Within r²SCAN shifted to the HSE06 gap, TlAlSiO4 (Pnma) is found to have an E_onset (direct absorption, α = 1/μm) of 5.41 eV, a calculated excess of the optical onset over the energy gap of 0.59 eV, an E_onset (direct absorption, α = 10/μm) of 5.90 eV, an α_direct at λ = 589 nm of 0.00 per μm and an ideal solar conversion efficiency of a 0.5 micron thick PV cell without phonon-assisted absorption of 0.0 %.
Within r²SCAN shifted to the HSE06 gap, Na2S2O5 (P2_1/c) is found to have an E_onset (direct absorption, α = 1/μm) of 4.90 eV, a calculated excess of the optical onset over the energy gap of 0.01 eV, an E_onset (direct absorption, α = 10/μm) of 5.00 eV, an α_direct at λ = 589 nm of 0.00 per μm and an ideal solar conversion efficiency of a 0.5 micron thick PV cell without phonon-assisted absorption of 0.0 %.
Gd3SbO7 (Cmcm) was studied in r²SCAN shifted to the HSE06 gap, where its E_onset (direct absorption, α = 1/μm) equals 5.14 eV, its calculated excess of the optical onset over the energy gap equals 0.51 eV, its E_onset (direct absorption, α = 10/μm) equals 5.68 eV, its α_direct at λ = 589 nm equals 0.00 per μm and its ideal solar conversion efficiency of a 0.5 micron thick PV cell without phonon-assisted absorption equals 0.0 %.
Within r²SCAN+rVV10 shifted to the HSE06 gap, C12H8N4NiO2 (P2_1/c) is found to have an E_onset (direct absorption, α = 1/μm) of 3.10 eV, a calculated excess of the optical onset over the energy gap of 0.06 eV, an E_onset (direct absorption, α = 10/μm) of 3.18 eV, an α_direct at λ = 589 nm of 0.00 per μm and an ideal solar conversion efficiency of a 0.5 micron thick PV cell without phonon-assisted absorption of 3.5 %.
Within r²SCAN+rVV10 shifted to the HSE06 gap, calcium metaborate tetrahydrate (Ca[B(OH)4]2) (P-1) is found to have an E_onset (direct absorption, α = 1/μm) of 8.11 eV, a calculated excess of the optical onset over the energy gap of 0.37 eV, an E_onset (direct absorption, α = 10/μm) of 9.04 eV, an α_direct at λ = 589 nm of 0.00 per μm and an ideal solar conversion efficiency of a 0.5 micron thick PV cell without phonon-assisted absorption of 0.0 %.
Rb3LaTb2Se6 (C2/m) was studied in r²SCAN+rVV10 shifted to the HSE06 gap (remark: 4f levels left out), where its E_onset (direct absorption, α = 1/μm) equals 3.36 eV, its calculated excess of the optical onset over the energy gap equals 0.56 eV, its E_onset (direct absorption, α = 10/μm) equals 3.49 eV, its α_direct at λ = 589 nm equals 0.00 per μm and its ideal solar conversion efficiency of a 0.5 micron thick PV cell without phonon-assisted absorption equals 1.7 %.
Within r²SCAN+rVV10 shifted to the HSE06 gap, KCaAsS4 (P2_1/m) is found to have an E_onset (direct absorption, α = 1/μm) of 3.27 eV, a calculated excess of the optical onset over the energy gap of 0.27 eV, an E_onset (direct absorption, α = 10/μm) of 3.99 eV, an α_direct at λ = 589 nm of 0.00 per μm and an ideal solar conversion efficiency of a 0.5 micron thick PV cell without phonon-assisted absorption of 2.4 %.
CrSO4·3H2O (Cc) was studied in r²SCAN+U shifted to the HSE06 gap, where its E_onset (direct absorption, α = 1/μm) equals 5.58 eV, its calculated excess of the optical onset over the energy gap equals 1.10 eV, its E_onset (direct absorption, α = 10/μm) equals 7.82 eV, its α_direct at λ = 589 nm equals 0.00 per μm and its ideal solar conversion efficiency of a 0.5 micron thick PV cell without phonon-assisted absorption equals 0.0 %.